Calculated properties

Task: estimate the hybrid DFT (HSE06) result for a vacancy of B beside a vacancy of N in free-standing monolayer h-BN (remark: the conduction band edge is a weakly bound state; an unsure charge correction; such values missed their lab check).
Answer: Ec − ε(-/2-) -0.67 eV

Q: What does optB88-vdW//rev-vdW-DF2 give for SiHN(C(CH3)(NCH3))(CH3)* → Me-amd* + SiH* on the Si-terminated NiSi2(111) surface (Me-amd: N,N'-dimethylacetamidinate) (remark: the same calculation in rev-vdW-DF2 missed its lab check; the barrier may be too low, as DFT didn't follow the whole path)?
A: The transition-state energy relative to the adsorbed reactant is 0.67 eV.

Task: estimate the r2SCAN+rVV10 result for the reaction O-H* + Hf(NMe2)4 → O-Hf(NMe2)3* + HNMe2 (first ligand exchange) on hydroxylated MgO(111) (bridging OH coverage 13.1 nm⁻²) (periodic surface cell, 0.91 nm²).
Answer: zero-point energy correction to the adsorption energy before reaction -0.01 eV and zero-point energy correction to the reaction energy from the separated reactants to the separated products 0.05 eV

Task: estimate the DFT (PBEsol) result for a vanadium interstitial defect in 4H-SiC (in the lowest-energy configuration along its migration path) (remark: not checked against measurements).
Answer: V_rel (q = +2, EF = VBM) 9.6 Å3 and charge-state +2 relaxation volume, Fermi level pinned to the conduction band edge 10.0 Å3

Task: estimate the HSE06//r2SCAN+rVV10 result for the removal of one surface atom as NH3(g) on slab of AlN(0001) passivated with NH2 on ¾ of its uppermost Al atoms and NH3 on the remaining ¼, at an added HF coverage of 6.0 per nm² (1.00 nm^2 surface supercell) (remark: not checked against measurements; an upper bound; the polar slab has an unscreened field).
Answer: removal energy at the easiest site found, with any ligands taken from the surface 0.36 eV

Task: estimate the transition-state theory on optB88-vdW//r2SCAN+rVV10 result for the reaction O-H* + MoOCl4 → O-MoOCl3* + HCl at a full inhibitor layer of (dimethylamino)trimethylsilane (bound by SiMe3(NMe2) + H* → SiC3H9* + C2H7N; 2.8 per nm²), less one molecule per cell, on amorphous SiO2 with 4.1 OH per 100 Å² of surface (lateral cell area 1.45 nm², under 10 Pa of gas) (remark: not checked against measurements; one patch of a glass that a learned potential made; the slab has a lower form; with estimated vibrations).
Answer: log10 of net reaction events per site per second at 250 °C, disregarding competing reactions -2.0, log10 of net reaction events per site per second at 400 °C, disregarding competing reactions -1.7 and log10 of net reaction events per site per second at 550 °C, disregarding competing reactions -1.4

Q: What does DFT (r2SCAN) give for the bcc Mo(110)/Mo(110) interface with 3.6 × 10¹⁴ F atoms/cm² between the two sides (stacking from bottom to top, close-packed rows parallel) (remark: this method missed its lab check; an idealized interface)?
A: The smallest work of separation among the possible fracture planes is 4.08 J/m².

Task: estimate the CCSD(T)//ωB97X-D3(BJ) result for the Au–F bond in gas-phase AuF (remark: not checked against measurements).
Answer: bond dissociation energy (BDE) at 0 K 2.99 eV